With r2SCAN, we obtain for neutral As_Ga (site 5 of 5) in AlGa5N5As (Cm, No. 8) (36-atom cell, chemical potentials of the pure elements) a formation energy of 2.89 eV.
With r2SCAN, we obtain for neutral v_Zn (next to 4 Ga and 8 Pd) in GaZn2Pd4Mg (P4/mmm, No. 123) (32-atom cell, chemical potentials of the pure elements) a formation energy of 1.03 eV.
Calculations on neutral v_Ru in Ni2Co4Ru (I4mm, No. 107) (35-atom cell, chemical potentials of the pure elements) with r²SCAN+rVV10 yield a formation energy of 0.37 eV.
With PBEsol, we obtain for neutral v_Ta (next to 1 Ta and 7 W) in W13Ta3 (Amm2, No. 38) (32-atom cell, Ta-rich growth conditions) a formation energy of 4.63 eV.
With PBEsol, we obtain for a neutral Ag vacancy in AgAuS2 (P21/c) (32-atom cell, from the pure elements) a formation energy of 0.78 eV.
Calculations on neutral Sc_Ru in RhRuNbSc (F-43m, No. 216) (32-atom cell, chemical potentials of the pure elements) with PET-OMat-S (machine-learned potential) yield a formation energy of 1.66 eV.
With BLYP, we obtain for neutral H_i in InYSe2 (R-3m, No. 166) (28-atom cell, chemical potentials of the pure elements) (remark: doubtful: it includes the strain energy of another functional's geometry) a formation energy of 1.51 eV.
With r2SCAN, we obtain for a neutral Rh vacancy in HfZr2Rh2NiAl3 (Cm) (27-atom cell, from the pure elements) a formation energy of 2.78 eV.
Calculations on neutral Ge_Te (site 1 of 5) in Ge3Sb2SeTe5 (Cm, No. 8) (33-atom cell, chemical potentials of the pure elements) with r²SCAN+SOC (remark: doubtful: it includes the strain energy of another functional's geometry) yield a formation energy of 0.89 eV.
Calculations on a neutral Au-on-Cu antisite in Pd5Au2Cu (Pbam) (32-atom cell, from the pure elements) with optPBE-vdW (remark: doubtful: it includes the strain energy of another functional's geometry) yield a formation energy of 0.41 eV.
Calculations on neutral v_Ca in Ir3Ti2Ca (P4/mmm, No. 123) (54-atom cell, chemical potentials of the pure elements) with r²SCAN+SOC (remark: doubtful: it includes the strain energy of another functional's geometry) yield a formation energy of 2.11 eV.
Calculations on neutral v_Sc in Au2ScY2 (P4/mbm, No. 127) (30-atom cell, chemical potentials of the pure elements) with HSE06 (remark: doubtful: it includes the strain energy of another functional's geometry) yield a formation energy of 1.12 eV.
Calculations on neutral v_Ti (8-fold site) in Co5Ti3B2 (P4/mbm, No. 127) (40-atom cell, chemical potentials of the pure elements) with MACE-MPA-0 (machine-learned potential) yield a formation energy of 2.88 eV.
Calculations on a neutral Zr vacancy (3-fold site) in Zr8N2O (C2/m) (33-atom cell, from the pure elements) with PET-MAD-S 1.6 (machine-learned potential) yield a formation energy of 3.70 eV.
Calculations on neutral v_S (site 4 of 4) in Sn4S6SeTe (Cm, No. 8) (24-atom cell, chemical potentials of the pure elements) with PBEsol yield a formation energy of 1.40 eV.
With HSE06, we obtain for a neutral Sc vacancy (14-fold site) in Sc3Pd4Ag (R-3m) (32-atom cell, from the pure elements) (remark: doubtful: it includes the strain energy of another functional's geometry) a formation energy of 2.70 eV.
With SevenNet-l3i5 (machine-learned potential), we obtain for neutral v_Hf (6-fold site) in Hf5ScSi4 (P4/m, No. 83) (40-atom cell, chemical potentials of the pure elements) a formation energy of 3.30 eV.
With PBEsol, we obtain for neutral Sb_In (site 5 of 5) in Al3In5As6Sb2 (P1, No. 1) (32-atom cell, chemical potentials of the pure elements) a formation energy of 1.69 eV.
With PET-OMAD-S+D3(BJ) (machine-learned potential), we obtain for a neutral Te vacancy (site 6 of 6) in CdZn3STe3 (Pm) (32-atom cell, from the pure elements) a formation energy of 3.16 eV.
With SevenNet-l3i5 (machine-learned potential), we obtain for neutral v_F (site 3 of 3) in CsHPtF6 (C2, No. 5) (36-atom cell, chemical potentials of the pure elements) a formation energy of 1.96 eV.
With LDA, we obtain for neutral P_Sb (site 1 of 4) in Al3In2PSb4 (Imm2, No. 44) (50-atom cell, chemical potentials of the pure elements) (remark: doubtful: it includes the strain energy of another functional's geometry) a formation energy of -0.12 eV.
Calculations on neutral v_Sb (site 1 of 3) in In4AsSb3 (Pm, No. 6) (32-atom cell, chemical potentials of the pure elements) with SOGGA (remark: doubtful: it includes the strain energy of another functional's geometry) yield a formation energy of 2.30 eV.
Calculations on neutral Mg_Co in Al3CoMg2 (P6_3/mmc, No. 194) (36-atom cell, chemical potentials of the pure elements) with r²SCAN+rVV10 yield a formation energy of 1.22 eV.
With PBEsol, we obtain for neutral Ni_i in Al9Cu4Ni2 (P-3m1, No. 164) (45-atom cell, chemical potentials of the pure elements) a formation energy of -1.04 eV.